The (100) surface of Tm2CdIn5 (P4/mmm) was studied in r²SCAN, where its surface energy equals 0.9 J/m2.
Within r²SCAN, the (-121) Mn<sub>3</sub>Fe<sub>3</sub>(PO<sub>4</sub>)<sub>4</sub> surface (P-1, #2) (remark: perhaps lowered by a distortion) is found to have a surface energy of 0.7 J/m2.